Relaxed structures from a DFT study of interstitial O near the interface of amorphous SiO2 on amorphous InGaZnO4

They can include metastable forms and reference structures, such as a clean host or a free molecule. Learned potentials proposed many of the starting structures, and made any amorphous part.

A periodic cell (Ga20In20O151Si35Zn20, charge +1, net moment 1 μB), relaxed in r2SCAN:
246
Lattice="11 0 0 0 11 0 0 0 26.3236" pbc="T T T"
O 6.869 4.535 0.04
Si 9.28 10.112 0.135
O 7.587 9.988 0.213
O 6.666 1.895 0.401
O 4.581 10.304 0.363
O 9.726 0.572 0.527
O 1.538 7.478 0.541
O 4.6 3.782 0.555
Zn 0.46 5.796 0.588
Zn 8.783 2.171 0.654
O 2.036 2.569 0.708
Ga 6.245 0.166 0.759
O 1.865 10.428 0.78
In 5.419 5.808 0.935
O 9.572 6.002 1.099
O 6.755 7.412 1.168
O 9.964 9.046 1.184
Zn 2.947 3.964 1.9
Ga 0.817 8.833 1.864
In 1.704 1.082 2.136
In 8.7 7.565 2.063
O 9.046 3.198 2.258
O 1.03 4.825 2.268
Zn 4.454 9.525 2.445
O 6.064 10.932 2.553
O 4.277 5.483 2.661
O 2.464 8.556 2.838
Ga 10.627 3.749 2.952
O 3.375 0.025 3.148
O 6.019 3.024 3.14
O 0.596 10.413 3.145
O 10.759 7.599 3.182
O 3.12 2.624 3.307
O 0.5 2.207 3.52
Zn 7.836 2.604 3.606
Zn 3.495 7.074 3.58
In 4.901 1.369 3.743
Ga 5.542 4.655 3.797
O 8.08 8.65 3.812
Zn 0.683 6.05 3.947
O 4.979 8.322 3.931
O 7.05 5.757 3.973
Ga 2.155 9.987 4.134
Zn 7.223 10.393 4.067
O 8.466 0.879 4.365
O 10.204 4.71 4.552
In 10.609 0.675 4.685
Zn 6.611 7.53 4.653
O 2.353 6.267 4.915
Ga 2.436 2.35 5.003
In 9.883 8.337 4.952
O 5.665 10.979 5.289
O 1.845 0.632 5.357
O 4.8 4.835 5.465
O 7.279 3.245 5.605
In 8.242 5.173 5.621
O 4.289 2.213 5.681
O 2.664 9.089 5.657
Zn 4.75 9.197 5.773
O 10.816 9.915 5.835
O 1.83 3.686 6.134
Ga 3.114 5.06 6.208
O 0.185 7.082 6.172
O 8.563 7.235 6.241
O 10.187 1.964 6.316
Zn 10.847 3.803 6.276
In 8.045 1.393 6.455
Ga 1.911 7.615 6.501
O 6.046 7.905 6.61
Ga 5.569 3.555 6.674
Ga 4.651 0.8 6.886
O 8.22 10.319 6.919
In 1.993 10.564 7.27
O 9.47 4.888 7.361
O 3.127 6.486 7.39
Ga 7.563 8.656 7.49
O 4.271 10.102 7.514
O 6.087 1.747 7.577
O 6.619 4.977 7.573
Ga 10.093 6.731 7.648
Zn 10.034 9.987 7.66
O 3.034 1.277 7.944
O 4.021 4.003 7.861
Zn 5.305 6.616 7.947
O 1.627 8.647 8.184
Zn 10.439 1.791 8.355
O 8.517 2.299 8.375
O 0.353 0.108 8.484
Ga 2.549 2.945 8.453
O 9.321 8.262 8.477
Ga 7.957 4.094 8.593
O 0.705 3.276 8.739
O 0.416 6.158 8.869
O 6.886 9.079 9.189
Ga 6.672 1.483 9.347
In 2.339 6.972 9.431
O 4.431 7.539 9.462
In 4.786 9.55 9.518
Ga 10.852 4.63 9.714
O 6.595 3.308 9.846
Zn 4.859 4.186 9.811
O 8.987 4.763 10.005
Zn 1.014 9.613 10.023
O 5.259 0.478 10.208
O 3.247 2.925 10.233
In 8.595 9.006 10.457
O 7.884 0.797 10.564
O 3.492 5.506 10.581
O 6.348 6.005 10.575
O 2.893 10.039 10.612
O 10.316 10.172 10.771
In 3.231 1.011 11.022
O 1.447 7.93 11.152
Ga 7.986 5.765 11.311
Ga 4.824 6.629 11.35
O 0.601 4.873 11.378
O 9.903 2.447 11.474
Zn 2.437 4.14 11.536
In 7.885 2.704 11.628
O 9.132 7.175 11.583
Zn 6.669 10.946 11.734
Ga 10.605 0.739 11.76
O 1.332 1.434 11.947
O 4.675 8.31 12.139
O 7.335 9.181 12.187
O 5.974 2.289 12.36
In 0.227 6.797 12.424
O 7.732 4.532 12.648
Zn 10.668 3.753 12.71
In 2.722 8.77 12.822
O 3.691 1.243 13.07
O 4.614 5.547 13.093
O 10.134 0.063 13.39
O 2.224 6.722 13.445
Zn 8.581 8.222 13.359
O 2.479 4.044 13.469
O 5.78 10.883 13.453
Si 5.236 1.43 13.556
O 10.452 8.393 13.64
Ga 5.742 8.993 13.562
O 10.26 5.434 13.706
Si 3.164 5.475 13.927
O 1.501 10.059 13.858
In 1.926 1.872 13.996
In 6.079 4.161 13.956
O 8.036 0.896 14.08
O 8.387 2.2 14.138
Si 10.917 9.878 14.154
O 10.976 2.67 14.285
O 6.977 7.895 14.44
O 4.154 9.018 14.639
O 5.396 2.397 14.813
Si 9.684 2.544 15.224
Si 9.879 5.443 15.283
O 6.471 5.42 15.455
O 3.499 5.537 15.505
O 8.836 6.63 15.626
O 9.21 4.008 15.685
Si 7.207 6.796 15.67
O 10.411 9.967 15.704
O 2.243 1.975 15.961
O 0.236 5.588 16.132
Si 4.154 9.633 16.161
O 5.481 10.562 16.277
O 9.789 1.453 16.362
O 2.838 10.482 16.529
O 7.985 10.621 16.747
Si 9.571 10.875 16.737
O 4.534 3.689 17.048
Si 3.713 5.064 17.044
O 6.736 7.456 17.064
Si 2.579 0.973 17.151
Si 6.566 0.116 17.34
O 4.301 8.472 17.261
O 6.419 1.73 17.471
O 2.233 4.934 17.711
Si 0.698 5.439 17.666
Si 5.37 7.473 17.94
O 3.891 1.383 18.026
Si 5.065 2.489 17.971
O 4.606 6.059 17.966
O 1.379 0.955 18.227
O 10.135 10.618 18.224
O 0.556 6.924 18.308
O 10.722 4.422 18.476
O 6.368 10.507 18.829
Si 0.057 0.645 19.067
O 10.155 1.97 19.306
O 5.386 3.096 19.445
O 5.819 8.002 19.417
O 2.558 8.003 19.669
Si 10.429 3.483 19.764
Si 1.083 7.337 19.765
Si 5.833 9.538 19.989
O 3.169 4.152 20.446
O 4.292 9.846 20.396
O 0.458 0.014 20.49
O 0.114 8.394 20.515
O 1.196 5.989 20.642
O 0.729 3.436 20.724
Si 4.733 3.861 20.689
O 9.169 4.029 20.652
Si 3.293 8.707 20.933
O 5.405 5.318 20.955
Si 1.779 4.574 21.127
Si 0.618 9.687 21.372
O 6.659 9.733 21.362
O 4.023 7.54 21.798
O 2.154 9.427 21.825
O 4.904 2.977 22.033
Si 5.057 6.355 22.142
Si 8.812 3.945 22.226
O 7.503 3.042 22.495
O 6.46 7.021 22.549
O 1.944 4.717 22.723
O 10.788 9.87 22.727
O 6.033 0.84 22.921
O 8.549 5.42 22.891
O 8.903 8.062 22.879
Si 6.698 10.37 22.863
Si 6.08 2.44 22.994
O 10.113 3.404 23.02
Si 7.898 6.861 23.22
O 8.281 10.615 23.162
O 4.423 5.499 23.398
Si 9.412 9.507 23.436
Si 2.953 5.023 23.926
O 6.018 9.444 23.993
O 5.768 2.93 24.514
Si 10.529 3.42 24.583
O 0.698 2.32 24.789
O 2.963 3.642 24.788
O 2.416 6.297 24.796
O 7.67 6.866 24.846
O 9.677 9.471 25.027
O 2.83 9.07 25.13
O 2.958 0.902 25.205
O 10.882 4.907 25.199
Si 2.192 2.354 25.421
O 9.109 3.156 25.368
In 8.719 5.248 25.744
In 6.308 8.371 25.664
Si 2.764 7.556 25.757
Si 3.043 10.455 25.976
Si 5.91 3.224 26.089
O 4.329 7.318 26.262

A periodic cell (Ga20In20O151Si35Zn20, charge +2, net moment 2 μB), relaxed in r2SCAN:
246
Lattice="11 0 0 0 11 0 0 0 26.3236" pbc="T T T"
O 6.872 4.539 0.037
Si 9.278 10.121 0.143
O 7.586 9.999 0.226
O 6.665 1.901 0.396
O 4.563 10.312 0.366
O 4.601 3.79 0.544
O 1.54 7.478 0.535
O 9.738 0.574 0.55
Zn 8.779 2.169 0.635
Zn 0.463 5.796 0.576
Ga 6.231 0.173 0.749
O 2.023 2.573 0.694
O 1.845 10.423 0.766
In 5.418 5.814 0.923
O 9.578 5.986 1.112
O 6.764 7.41 1.162
O 9.96 9.044 1.183
Ga 0.806 8.846 1.835
Zn 2.944 3.967 1.87
In 1.675 1.087 2.112
In 8.702 7.559 2.058
O 9.052 3.174 2.257
O 1.02 4.828 2.269
Zn 4.422 9.541 2.413
O 6.037 10.948 2.544
O 4.256 5.494 2.642
O 2.424 8.563 2.835
Ga 10.616 3.758 2.951
O 3.34 0.034 3.134
O 5.997 3.031 3.136
O 0.567 10.436 3.131
O 10.731 7.607 3.188
O 3.107 2.639 3.285
O 0.517 2.233 3.561
Zn 7.811 2.607 3.582
Zn 3.458 7.075 3.55
In 4.866 1.38 3.727
Ga 5.509 4.661 3.782
O 8.057 8.65 3.81
Zn 0.659 6.059 3.923
O 4.937 8.333 3.899
O 7.017 5.764 3.966
Zn 7.193 10.394 4.041
Ga 2.125 9.995 4.12
O 8.439 0.879 4.35
O 10.171 4.718 4.555
Zn 6.565 7.543 4.602
In 10.578 0.674 4.666
O 2.323 6.269 4.906
Ga 2.36 2.357 4.951
In 9.857 8.339 4.952
O 5.624 10.982 5.269
O 1.818 0.627 5.354
O 4.761 4.838 5.452
O 7.25 3.254 5.599
In 8.207 5.188 5.608
O 2.626 9.089 5.647
O 4.231 2.218 5.666
Zn 4.714 9.201 5.74
O 10.786 9.921 5.838
O 1.788 3.67 6.144
Ga 3.071 5.048 6.184
O 0.159 7.085 6.178
O 10.155 1.953 6.311
Zn 10.799 3.797 6.26
O 8.543 7.245 6.267
In 8.007 1.392 6.425
Ga 1.89 7.609 6.483
Ga 5.524 3.545 6.641
O 6.01 7.908 6.576
Ga 4.59 0.791 6.844
O 8.173 10.322 6.917
In 1.934 10.554 7.252
O 9.423 4.896 7.372
O 3.097 6.47 7.38
O 6.037 1.733 7.529
O 6.568 4.986 7.548
Ga 7.522 8.65 7.47
O 4.235 10.093 7.494
Ga 10.065 6.74 7.645
Zn 9.981 9.998 7.642
O 3.974 3.983 7.847
Zn 5.251 6.606 7.878
O 2.989 1.249 7.959
O 1.614 8.638 8.188
Zn 10.39 1.771 8.335
O 8.471 2.31 8.351
Ga 2.488 2.929 8.41
O 0.304 0.083 8.511
Ga 7.92 4.111 8.544
O 9.306 8.273 8.488
O 0.649 3.255 8.742
O 0.373 6.153 8.883
O 6.857 9.068 9.18
Ga 6.61 1.464 9.275
In 2.317 6.956 9.416
O 4.423 7.509 9.449
In 4.746 9.528 9.477
Ga 10.818 4.62 9.708
O 6.516 3.3 9.777
Zn 4.776 4.161 9.766
O 8.944 4.663 10.039
Zn 0.972 9.591 10.009
O 5.212 0.464 10.187
O 3.168 2.913 10.218
In 8.586 8.982 10.431
O 7.838 0.791 10.479
O 3.476 5.496 10.581
O 6.379 6.002 10.626
O 2.863 10.011 10.633
O 10.305 10.137 10.859
In 3.173 0.998 10.984
O 1.428 7.906 11.143
Ga 4.827 6.633 11.317
In 7.848 2.746 11.436
O 0.542 4.832 11.395
Ga 8.005 5.747 11.351
Zn 2.392 4.145 11.526
O 9.827 2.351 11.634
O 9.152 7.158 11.592
Zn 6.612 10.91 11.619
Ga 10.594 0.682 11.864
O 1.314 1.396 12.012
O 4.693 8.323 12.112
O 7.346 9.192 12.169
O 6.01 2.322 12.345
In 0.239 6.775 12.442
Zn 10.565 3.746 12.738
O 7.799 4.463 12.667
In 2.73 8.784 12.767
O 3.726 1.177 13.036
O 4.619 5.562 13.078
Zn 8.601 8.223 13.331
O 2.235 6.726 13.433
O 5.929 10.945 13.449
Si 5.259 1.451 13.514
O 2.498 4.042 13.464
Ga 5.786 9.004 13.523
O 10.084 10.985 13.5
O 10.268 5.414 13.745
O 10.455 8.334 13.716
In 6.07 4.185 13.911
Si 3.177 5.483 13.92
O 1.492 10.014 13.863
In 2.001 1.905 14.001
Si 10.935 9.808 14.237
O 10.976 2.613 14.287
O 8.088 0.801 14.375
O 7.008 7.887 14.413
O 8.303 2.023 14.52
O 4.216 9.089 14.593
O 5.369 2.421 14.773
Si 9.908 5.456 15.323
Si 9.87 2.554 15.412
O 6.507 5.41 15.427
O 3.514 5.547 15.495
O 8.849 6.617 15.665
Si 7.221 6.796 15.656
O 9.28 3.988 15.762
O 10.481 9.921 15.803
O 2.193 2.018 15.983
Si 4.219 9.676 16.126
O 0.272 5.607 16.15
O 5.571 10.571 16.269
O 9.97 1.422 16.489
O 2.909 10.548 16.455
O 8.069 10.7 16.774
Si 9.672 10.837 16.852
O 4.569 3.72 17.035
Si 3.737 5.088 17.039
O 6.74 7.478 17.031
Si 2.608 0.999 17.145
O 4.319 8.509 17.225
Si 6.616 0.15 17.359
O 6.456 1.763 17.457
O 2.263 4.951 17.715
Si 0.732 5.463 17.691
O 4.62 6.095 17.949
Si 5.381 7.509 17.919
O 3.926 1.415 18
Si 5.099 2.524 17.965
O 1.43 0.903 18.239
O 0.581 6.948 18.324
O 10.191 10.577 18.343
O 10.755 4.425 18.473
O 6.414 10.539 18.84
Si 0.132 0.644 19.136
O 10.224 1.971 19.318
O 5.415 3.119 19.439
O 5.845 8.036 19.388
O 2.59 8.03 19.673
Si 10.469 3.493 19.774
Si 1.114 7.369 19.78
Si 5.866 9.558 19.994
O 3.205 4.194 20.435
O 4.325 9.863 20.399
O 0.156 8.435 20.532
O 0.55 0.054 20.564
O 9.195 4.029 20.64
O 1.221 6.015 20.647
O 0.771 3.459 20.726
Si 4.762 3.879 20.69
Si 3.335 8.716 20.943
O 5.456 5.322 20.968
Si 1.815 4.602 21.127
Si 0.676 9.701 21.421
O 6.695 9.736 21.362
O 4.067 7.541 21.788
O 2.209 9.419 21.863
O 4.913 2.978 22.024
Si 8.827 3.956 22.214
Si 5.095 6.359 22.154
O 7.51 3.065 22.48
O 6.489 7.038 22.564
O 1.975 4.734 22.721
O 10.834 9.875 22.767
O 6.062 0.85 22.906
O 8.577 5.435 22.87
O 8.936 8.077 22.878
Si 6.734 10.383 22.861
Si 6.095 2.449 22.984
O 10.123 3.407 23.008
O 8.318 10.632 23.148
Si 7.934 6.873 23.218
O 4.452 5.505 23.407
Si 9.439 9.52 23.443
Si 2.98 5.024 23.929
O 6.055 9.465 23.999
O 5.779 2.934 24.505
Si 10.533 3.421 24.572
O 0.7 2.319 24.773
O 2.975 3.635 24.78
O 2.436 6.288 24.806
O 7.708 6.872 24.845
O 9.674 9.483 25.037
O 2.826 9.069 25.121
O 2.951 0.9 25.198
O 10.886 4.905 25.195
Si 2.191 2.354 25.406
O 9.111 3.155 25.356
In 8.727 5.245 25.747
In 6.336 8.37 25.655
Si 2.772 7.557 25.754
Si 3.031 10.453 25.965
Si 5.913 3.23 26.08
O 4.338 7.335 26.265

A periodic cell (Ga20In20O151Si35Zn20), relaxed in r2SCAN:
246
Lattice="11 0 0 0 11 0 0 0 26.3236" pbc="T T T"
O 6.878 4.527 0.025
O 7.597 9.977 0.214
Si 9.289 10.094 0.157
O 4.674 10.284 0.198
O 6.684 1.878 0.422
O 9.735 0.558 0.535
O 4.621 3.756 0.547
O 1.533 7.467 0.539
Zn 0.442 5.781 0.609
Zn 8.806 2.165 0.656
O 2.108 2.535 0.696
Ga 6.251 0.145 0.776
O 1.96 10.419 0.763
In 5.414 5.789 0.939
O 9.545 6.021 1.068
O 6.698 7.432 1.162
O 9.961 9.023 1.202
Zn 2.949 3.917 1.934
Ga 0.837 8.74 1.914
In 8.645 7.561 2.041
In 1.747 1.02 2.118
O 8.993 3.231 2.247
O 1.024 4.769 2.24
O 6.043 10.833 2.559
O 4.278 5.418 2.663
Zn 4.539 9.411 2.651
Ga 10.629 3.672 2.92
O 2.558 8.487 2.852
O 0.63 10.296 3.138
O 6 2.948 3.159
O 10.808 7.525 3.159
O 3.405 10.956 3.159
O 0.402 2.061 3.333
O 3.081 2.561 3.35
Zn 7.82 2.496 3.565
Zn 3.538 6.989 3.652
In 4.904 1.296 3.78
Ga 5.552 4.6 3.81
O 8.079 8.623 3.794
O 7.055 5.688 3.929
Zn 0.693 5.963 3.966
O 5.05 8.174 4.117
Ga 2.177 9.93 4.144
Zn 7.186 10.323 4.149
O 8.412 0.819 4.36
In 10.58 0.633 4.634
O 10.308 4.584 4.554
O 2.346 6.2 4.935
Zn 6.744 7.42 4.858
In 9.892 8.295 4.898
Ga 2.508 2.283 5.087
O 1.816 0.588 5.322
O 5.605 10.857 5.314
In 8.393 5.022 5.448
O 4.784 4.774 5.468
O 7.265 3.216 5.641
O 4.335 2.141 5.707
O 2.632 9.04 5.689
O 10.768 9.886 5.825
Zn 4.733 9.063 5.919
O 8.565 7.06 6.023
O 10.152 1.893 6.234
O 1.86 3.607 6.201
O 0.136 7.061 6.159
Ga 3.121 5.037 6.255
In 8.099 1.419 6.515
Zn 10.869 3.628 6.519
Ga 1.838 7.584 6.526
Ga 5.566 3.525 6.702
O 6.112 7.857 6.819
Ga 4.669 0.72 6.943
O 8.173 10.355 6.943
In 1.918 10.553 7.26
O 9.423 4.838 7.352
O 2.922 6.409 7.447
O 6.108 1.67 7.623
O 6.572 4.929 7.638
Ga 9.96 6.714 7.575
O 4.239 10.042 7.59
Zn 9.995 10.021 7.634
Ga 7.448 8.827 7.652
O 2.966 1.251 7.856
O 3.985 3.939 7.856
O 1.553 8.665 8.2
Ga 2.446 2.91 8.346
O 8.54 2.271 8.444
Zn 5.663 6.582 8.356
O 9.156 8.25 8.405
O 0.287 0.123 8.529
Ga 7.931 4.03 8.536
O 0.597 3.299 8.635
O 0.272 6.226 8.873
Zn 10.318 1.727 9.048
O 6.801 9.212 9.339
In 2.286 6.929 9.414
Ga 6.495 1.349 9.481
O 4.354 7.553 9.485
Ga 10.785 4.659 9.648
In 4.69 9.562 9.684
O 6.487 3.259 9.794
Zn 4.714 4.033 9.78
O 8.92 4.71 9.986
Zn 0.942 9.553 9.993
O 4.943 0.572 10.065
O 3.033 2.903 10.18
O 6.375 6.196 10.42
In 8.512 9.129 10.537
O 3.505 5.462 10.575
O 7.712 0.718 10.721
O 2.761 10.028 10.76
O 10.295 10.182 10.793
In 3.133 1.03 11.069
O 9.964 2.308 11.081
O 1.398 7.869 11.119
Ga 7.974 5.823 11.214
O 0.518 4.82 11.342
Ga 4.811 6.637 11.328
In 7.814 2.784 11.431
Zn 2.369 4.159 11.513
O 9.124 7.205 11.553
Ga 10.618 0.7 11.864
O 4.721 8.387 12.043
O 1.284 1.476 12.088
O 5.818 2.479 12.345
In 0.233 6.739 12.426
O 7.484 9.24 12.385
O 7.715 4.594 12.533
Zn 10.551 3.621 12.579
Zn 7.825 0.106 12.746
In 2.718 8.835 12.738
O 3.666 1.07 13.108
O 4.67 5.612 13.056
O 8.489 1.876 13.208
O 2.533 4.078 13.444
O 2.269 6.75 13.387
Zn 8.563 7.966 13.429
Ga 5.792 9.123 13.449
O 9.925 10.834 13.358
O 6.016 0.037 13.519
Si 5.21 1.469 13.501
O 10.279 5.345 13.698
O 10.437 8.236 13.737
O 1.395 10.009 13.799
In 6.127 4.088 13.912
Si 3.225 5.522 13.882
In 1.983 1.999 14.058
O 10.872 2.609 14.185
Si 10.853 9.753 14.17
O 6.831 7.806 14.381
O 8.154 2.414 14.512
O 4.175 9.179 14.511
O 5.201 2.423 14.784
Si 9.659 2.603 15.258
Si 9.916 5.477 15.275
O 6.472 5.317 15.457
O 3.517 5.584 15.469
O 8.776 6.621 15.486
Si 7.134 6.739 15.606
O 10.409 9.94 15.729
O 9.413 4.061 15.892
O 2.129 2.062 16.041
O 0.242 5.82 16.122
Si 4.17 9.713 16.061
O 5.5 10.612 16.259
O 9.918 1.471 16.351
O 2.859 10.568 16.445
O 8.006 10.739 16.641
Si 9.605 10.921 16.726
Si 3.696 5.12 17.014
O 6.723 7.421 17.012
O 4.504 3.744 17.062
O 4.298 8.502 17.117
Si 2.568 1.011 17.16
Si 6.593 0.195 17.284
O 6.419 1.803 17.428
Si 0.695 5.563 17.646
O 2.209 4.997 17.665
O 4.561 6.128 17.946
Si 5.348 7.527 17.863
O 3.894 1.425 18.01
Si 5.063 2.538 17.952
O 10.098 10.667 18.241
O 1.414 0.878 18.281
O 0.608 7.033 18.325
O 10.714 4.56 18.475
O 6.446 10.577 18.781
Si 0.042 0.686 19.078
O 10.195 2.059 19.242
O 5.806 8.088 19.325
O 5.413 3.12 19.434
Si 10.433 3.572 19.729
O 2.621 8.114 19.656
Si 1.165 7.414 19.773
Si 5.89 9.606 19.932
O 3.179 4.104 20.426
O 4.366 9.947 20.381
O 0.365 0.08 20.536
O 0.185 8.442 20.547
O 1.323 6.056 20.625
O 0.724 3.517 20.694
Si 4.751 3.878 20.677
O 9.177 4.078 20.651
O 5.36 5.366 20.917
Si 3.355 8.818 20.921
Si 1.815 4.606 21.105
O 6.74 9.751 21.297
Si 0.649 9.754 21.395
O 4.07 7.637 21.787
O 2.214 9.567 21.789
O 4.953 3.011 22.029
Si 5.061 6.407 22.117
Si 8.842 3.969 22.232
O 7.541 3.054 22.491
O 6.498 7.015 22.49
O 1.966 4.725 22.702
O 10.852 9.854 22.777
Si 6.761 10.371 22.811
O 6.085 0.841 22.863
O 8.569 5.429 22.932
O 8.935 8.062 22.892
Si 6.121 2.44 22.983
O 10.145 3.418 23.014
O 8.342 10.623 23.125
Si 7.903 6.88 23.231
O 4.421 5.554 23.373
Si 9.451 9.505 23.452
Si 2.965 5.039 23.913
O 6.09 9.414 23.914
O 5.807 2.893 24.512
Si 10.55 3.426 24.585
O 0.73 2.34 24.791
O 2.994 3.651 24.764
O 2.399 6.3 24.778
O 7.631 6.886 24.846
O 9.69 9.469 25.041
O 2.981 0.897 25.149
O 2.837 9.055 25.101
O 10.885 4.917 25.195
Si 2.235 2.353 25.407
O 9.13 3.147 25.362
In 8.712 5.253 25.711
Si 2.755 7.551 25.749
In 6.239 8.417 25.663
Si 3.101 10.45 25.93
Si 5.934 3.203 26.092
O 4.316 7.289 26.243

A periodic cell (Ga20In20O151Si35Zn20, charge +2), relaxed in r2SCAN:
246
Lattice="11 0 0 0 11 0 0 0 26.3236" pbc="T T T"
O 6.855 4.556 0.042
Si 9.267 10.137 0.133
O 7.574 10.014 0.221
O 6.652 1.924 0.414
O 4.563 10.332 0.372
O 9.719 0.592 0.538
O 1.526 7.504 0.546
O 4.583 3.812 0.562
Zn 0.452 5.818 0.571
Zn 8.771 2.189 0.653
O 2.019 2.592 0.707
Ga 6.231 0.193 0.756
O 1.85 10.446 0.782
In 5.412 5.836 0.931
O 9.566 6.013 1.104
O 6.748 7.44 1.183
O 9.956 9.068 1.178
Ga 0.809 8.867 1.845
Zn 2.949 3.985 1.884
In 1.696 1.109 2.13
In 8.701 7.585 2.059
O 9.059 3.201 2.267
O 1.032 4.854 2.264
Zn 4.433 9.559 2.42
O 6.052 10.961 2.553
O 4.279 5.514 2.667
O 2.444 8.585 2.84
Ga 10.631 3.779 2.949
O 0.585 10.45 3.146
O 3.361 0.057 3.151
O 6.02 3.049 3.151
O 10.748 7.632 3.186
O 3.133 2.661 3.306
O 0.526 2.252 3.553
Zn 7.835 2.629 3.603
Zn 3.483 7.101 3.557
In 4.895 1.396 3.746
Ga 5.535 4.679 3.799
O 8.079 8.663 3.827
Zn 0.687 6.084 3.917
O 4.958 8.362 3.914
O 7.046 5.778 3.991
Zn 7.22 10.411 4.042
Ga 2.146 10.012 4.129
O 8.466 0.894 4.36
O 10.195 4.75 4.547
Zn 6.58 7.556 4.607
In 10.605 0.697 4.673
O 2.349 6.296 4.912
Ga 2.411 2.377 4.981
In 9.885 8.359 4.96
O 5.673 0.009 5.291
O 1.841 0.656 5.369
O 4.8 4.856 5.475
O 7.281 3.264 5.615
In 8.232 5.202 5.635
O 4.273 2.233 5.695
O 2.66 9.12 5.659
Zn 4.752 9.228 5.754
O 10.815 9.944 5.846
O 1.825 3.705 6.139
Zn 10.842 3.829 6.232
Ga 3.105 5.075 6.19
O 0.192 7.116 6.184
O 10.187 1.986 6.309
O 8.582 7.264 6.302
In 8.033 1.398 6.434
Ga 1.925 7.633 6.484
O 6.045 7.922 6.582
Ga 5.566 3.565 6.67
Ga 4.649 0.815 6.883
O 8.214 10.335 6.938
In 1.982 10.585 7.262
O 9.477 4.896 7.367
O 3.141 6.501 7.379
Ga 7.569 8.655 7.474
O 4.278 10.113 7.509
O 6.087 1.754 7.579
O 6.623 4.986 7.582
Ga 10.105 6.752 7.655
Zn 10.026 10.013 7.655
O 4.032 4.017 7.879
Zn 5.288 6.627 7.891
O 3.042 1.27 7.986
O 1.659 8.668 8.197
Zn 10.459 1.812 8.309
O 8.521 2.289 8.368
O 0.346 0.109 8.53
Ga 2.578 2.951 8.47
O 9.373 8.294 8.514
Ga 7.977 4.097 8.579
O 0.734 3.26 8.776
O 0.433 6.16 8.866
O 6.907 9.06 9.183
Ga 6.733 1.484 9.32
In 2.358 6.97 9.413
O 4.458 7.54 9.458
In 4.807 9.547 9.488
Ga 10.873 4.631 9.703
Zn 4.906 4.214 9.803
O 6.631 3.299 9.852
O 9.01 4.74 10.008
Zn 1.032 9.604 9.991
O 5.306 0.462 10.208
O 3.294 2.933 10.255
In 8.625 8.984 10.45
O 7.924 0.783 10.564
O 3.515 5.53 10.576
O 6.358 5.964 10.615
O 2.913 10.042 10.673
O 10.37 10.15 10.889
In 3.303 1.022 11.029
O 1.446 7.937 11.135
Ga 8.008 5.716 11.315
Ga 4.845 6.665 11.34
O 0.63 4.877 11.368
O 9.939 2.452 11.461
Zn 2.472 4.173 11.516
Ga 10.703 0.795 11.623
In 7.902 2.679 11.618
O 9.144 7.14 11.591
Zn 6.665 10.893 11.672
O 1.394 1.43 11.98
O 4.711 8.351 12.13
O 7.369 9.158 12.164
O 5.987 2.305 12.364
In 0.248 6.795 12.411
Zn 10.719 3.753 12.7
O 7.775 4.486 12.675
In 2.734 8.832 12.742
O 3.763 1.134 13.111
O 4.619 5.6 13.096
Zn 8.522 8.085 13.339
O 2.229 6.771 13.435
O 10.159 0.141 13.456
O 2.516 4.078 13.454
O 6.012 10.94 13.511
Si 5.308 1.426 13.579
O 10.384 8.387 13.643
Ga 5.754 9.045 13.569
O 10.278 5.426 13.677
O 1.415 10.063 13.816
O 8.747 0.395 13.854
In 6.061 4.184 13.929
Si 3.173 5.527 13.927
O 8.579 1.794 14.038
In 2.05 1.968 14.016
O 0.052 2.658 14.265
Si 10.913 9.775 14.257
O 6.931 7.888 14.444
O 4.131 9.142 14.578
O 5.412 2.424 14.815
Si 9.734 2.456 15.153
Si 9.811 5.36 15.228
O 9.095 3.895 15.478
O 6.389 5.416 15.463
O 3.461 5.568 15.509
O 8.774 6.555 15.559
Si 7.152 6.775 15.669
O 10.347 9.93 15.747
O 2.252 2.014 15.989
O 0.123 5.472 16.141
Si 4.136 9.681 16.135
O 5.459 10.61 16.274
O 9.891 1.435 16.352
O 2.811 10.508 16.521
O 7.963 10.717 16.729
Si 9.553 10.896 16.792
O 4.481 3.705 17.058
Si 3.665 5.082 17.05
O 6.725 7.441 17.069
Si 2.562 0.994 17.173
O 4.297 8.474 17.178
Si 6.534 0.168 17.349
O 6.386 1.776 17.481
O 2.178 4.939 17.695
Si 0.633 5.414 17.67
Si 5.339 7.487 17.922
Si 5.028 2.519 17.991
O 4.554 6.085 17.965
O 3.871 1.39 18.052
O 1.342 0.964 18.221
O 0.503 6.917 18.275
O 10.109 10.618 18.265
O 10.669 4.408 18.497
O 6.35 10.53 18.823
Si 0.044 0.656 19.099
O 10.127 1.967 19.336
O 5.78 8.034 19.389
O 5.355 3.119 19.46
O 2.519 8.004 19.632
Si 1.041 7.342 19.732
Si 10.395 3.482 19.799
Si 5.791 9.563 19.98
O 4.242 9.858 20.357
O 0.468 0.023 20.506
O 3.144 4.184 20.453
O 0.079 8.409 20.481
O 1.151 5.997 20.613
O 0.706 3.445 20.74
Si 4.704 3.881 20.706
O 9.133 4.034 20.672
Si 3.261 8.702 20.9
O 5.398 5.327 20.962
Si 1.748 4.598 21.13
Si 0.596 9.677 21.369
O 6.603 9.75 21.358
O 4.009 7.546 21.759
O 2.127 9.396 21.816
O 4.867 2.991 22.047
Si 5.039 6.372 22.14
Si 8.777 3.953 22.247
O 7.469 3.052 22.511
O 6.437 7.041 22.555
O 1.911 4.764 22.724
O 10.764 9.865 22.72
O 6 0.853 22.929
O 8.517 5.426 22.916
O 8.882 8.069 22.883
Si 6.667 10.384 22.861
Si 6.045 2.452 23.005
O 10.086 3.412 23.027
O 8.254 10.623 23.139
Si 7.872 6.874 23.23
O 4.397 5.524 23.396
Si 9.385 9.519 23.43
Si 2.929 5.048 23.925
O 5.998 9.46 24
O 5.736 2.942 24.526
Si 10.51 3.434 24.587
O 0.677 2.333 24.792
O 2.939 3.663 24.783
O 2.403 6.316 24.811
O 7.648 6.887 24.857
O 9.65 9.501 25.021
O 2.818 9.092 25.131
O 2.941 0.923 25.207
O 10.868 4.923 25.197
Si 2.173 2.374 25.417
O 9.091 3.178 25.376
In 8.706 5.269 25.742
In 6.3 8.395 25.671
Si 2.754 7.579 25.761
Si 3.028 10.476 25.974
Si 5.892 3.248 26.096
O 4.318 7.348 26.274
